First-principles data

We ran PBE0-D4//rev-vdW-DF2 on the sublimation 1/2 Ga2(C3H7S)6(s) → GaC9H21S3(g) (C3H7S has SMILES CC(C)[S-]) (molecular crystal, space group P-1, 1 formula unit per primitive cell, hypothetical structure derived from the Al analogue, idealized ordered version of a disordered crystal) (remark: the same calculation in rev-vdW-DF2 missed its lab check on differences between like compounds) and found that its sublimation enthalpy at 298 K is 139.2 kJ/mol.

When the sublimation 1/2 Al2(C7H17N2O)2(Me)4(s) → AlC9H23N2O(g) (C7H17N2O has SMILES CN(C)CC([O-])CN(C)C) (molecular crystal, space group P-1, 1 formula unit per primitive cell, hypothetical structure derived from the In analogue, idealized ordered version of a disordered crystal) is calculated with rev-vdW-DF2 (remark: this method missed its lab check on differences between like compounds; this functional's sublimation energies depend on the pseudopotentials), the sublimation enthalpy at 298 K is 126.3 kJ/mol.

We ran rev-vdW-DF2 on the sublimation Au2(C10H17N2)2(s) → Au2(C10H17N2)2(g) (C10H17N2 has SMILES CC1(C)CC2CC(C)(C)[N-]C2=N1) (molecular crystal, space group Pbca, 4 formula units per primitive cell) (remark: this method missed its lab check on differences between like compounds; this functional's sublimation energies depend on the pseudopotentials) and found that its sublimation enthalpy at 298 K is 158.2 kJ/mol.

When solid Pd(C8H5F3NO)2 (C8H5F3NO has SMILES [O-]C(=Cc1ccccn1)C(F)(F)F) (molecular crystal, SG P-1, 2 f.u./primitive cell) is calculated with r2SCAN-D4//rev-vdW-DF2 (remark: the same calculation in rev-vdW-DF2 missed its lab check on differences between like compounds), the sublimation enthalpy at 298 K is 143.3 kJ/mol.

When solid Ga(iPr-guan)3 (molecular crystal, space group P-1, 2 formula units per primitive cell, hypothetical packing copied from the In analogue) is calculated with r2SCAN+rVV10//rev-vdW-DF2 (remark: the same calculation in rev-vdW-DF2 missed its lab check on differences between like compounds), the sublimation enthalpy at 298 K is 154.4 kJ/mol.